Calculated properties

Within HSE06 hybrid DFT, an O vacancy with added F near the interface of amorphous La2O3 on amorphous SiO2 (3.1 Å into the amorphous La2O3 from interface 1) (remark: one site in one model; a lower structure may be missing; not checked against measurements) is found to have a F binding energy relative to interstitial F 5.2 Å into a-La₂O₃, positive if bound, EF at the VBM of a-La₂O₃ of 0.56 eV and a F binding energy relative to interstitial F 5.2 Å into a-La₂O₃, positive if bound, EF at midgap of a-La₂O₃ of 0.56 eV.